Computed values

Crystal; Space group; Case; Method; Remark; Total (electronic + ionic) dielectric constant; measured
SnSi4C5; Imm2, no. 44; -; DFT-PBEsol; doubtful; 11; -
SnMg2SiN4; I-4, no. 82; uniaxial strain ε = +1.6% along [001]; DFT-PBE; -; 10; -
CdNa2Se2; Ibam, no. 72; -; DFT-PBEsol; doubtful; 19; -
YAlO3; R32; -; DFT-PBEsol; -; 18; YAlO3 (Pnma): static permittivity 15.7 (at 10 GHz)
SnO2; P3221, no. 154; -; DFT-PBE; -; 8; SnO2 (cassiterite, P42/mnm): static permittivity 14 (natural mineral, dielectric-liquid separation method)
KAsF6; R-3, no. 148; -; DFT-PBE; -; 4; -
c-BAs; -; +1.12% [110]/[001] shear strain; DFT-PBEsol; -; 10; -
ScAlB2N4; Pm; -; DFT-PBE; -; 15; -
AlInP2; P3m1, no. 156; (0001)-plane biaxial strain: +0.5%; DFT-PBE; doubtful; 12; -
ZrO2; Pbcn, no. 60; -; DFT-r2SCAN; -; 27; ZrO2 (phase not stated): static permittivity 25
AlGaY2O6; P-6m2, no. 187; -; DFT-PBEsol; -; 19; -
AlInN2; P3m1, no. 156; uniaxial strain ε = -1% along [0001]; DFT-PBEsol; doubtful; 11; -